{"compound": "rhombohedral lithium niobate", "space_group": "R3c, rhombohedral", "system": "Pt_Li center, 1 in 14", "method": "r²SCAN+rVV10", "net spin moment of the cell [μB]": 1, "largest spin moment on one atom [μB]": 0.712}